non-crystalline In–Ga–Zn oxide with [In]:[Ga]:[Zn] = 1:2:1, Ga atom (bonded to 4 O at 1.84 to 1.92 Å), melt-quench model no. 8, without defects
functional: r2SCAN
remark: such values missed their lab check; a learned potential made the glass
⁷¹Ga quadrupolar coupling constant C_Q: 16.6 MHz
asymmetry parameter η of the electric field gradient tensor: 0.44

interstitial O near the interface of amorphous HfO2 on amorphous SiO2, 5.3 Å into the amorphous HfO2 from interface 1, bonded to 2 O at charge +2, bonded to 3 Hf at charge -2, Fermi level at the VBM of amorphous HfO2, against O2 molecules
functional: HISS
remark: one site in one model; not checked against measurements
formation energy, charge state +2: -2.31 eV
formation energy, charge state +1: -0.35 eV
formation energy, charge state -1: 4.00 eV

cubic ordered Ga0.25Al0.75P (P-43m, no. 215), vanadium-for-aluminum substitution, ordered phase of the alloy
functional: r2SCAN
Bader charge on V for defect charge state q = +1: 1.38 e
Bader charge on V for defect charge state q = 0: 1.32 e
Bader charge on V for defect charge state q = -1: 1.19 e

B4 ZnO, nitrogen–sodium defect pair (N_O–Na_Zn), charge -1, spin 1/2, about C3v symmetry, nucleus: Zn with 1 N at 1.93 Å and 3 O at 1.98 to 2.01 Å, 1.93 Å from the atom with the most spin, mean of 3 alike
functional: HSE06
CQ(⁶⁷Zn): -17.4 MHz
ηQ: 0.84
net spin within the atom's Voronoi cell: 0.010 electrons
local s-channel spin population (PAW-sphere projection): -0.007 electrons
atomic p spin population ρp (PAW sphere): -0.005 electrons
d-projected spin magnetization within the atom's PAW sphere: 0.018 electrons

hydroxylated α-cristobalite SiO2(101) (single silanols, 4.9 OH/nm²), C atom (in C4H10AlO3; bonded to 3 H and C) of the adsorbed product of the step O-AlEt2* + O3 → O-AlEt(CH2CH2-OOOH)* (earlier: AlEt3 monomer binds at O-H and loses Et as C2H6), coverage 0.61 × 10¹⁴ cm⁻²
functional: HSE06 ΔSCF on r²SCAN+rVV10 geometries
remark: not checked against measurements; the product may have lower forms
ΔEB(C 1s) relative to C bound to 3 H and C in the free Al(C2H5)3 molecule: -0.29 eV

C2H4 adsorbed on the fluorinated m-ZrO2(-111) surface with a surface F density of 18.0 nm⁻², molecular adsorbate, areal density 0.75 nm⁻²
functional: RPBE-D3//r²SCAN+rVV10
remark: not checked against measurements; the surface is metastable, as it has a lower form
binding energy to the surface (negative if bound): -0.31 eV

defect-free fcc Cu, T = 0 K, pulled ⊥ (335), fixed transverse lattice, no shear, minimal cell (no slip possible), σ > 0 in tension
functional: r2SCAN
normal traction at 30% strain: 22.4 GPa

non-crystalline In–Ga–Zn oxide with [In]:[Ga]:[Zn] = 1:4:1, O atom (bonded to 3 Ga at 1.86 to 1.96 Å), melt-quench model no. 3, without defects
functional: HSE06 on r²SCAN geometries
remark: such values missed their lab check; a learned potential made the glass
¹⁷O quadrupole coupling constant (C_Q): 4.62 MHz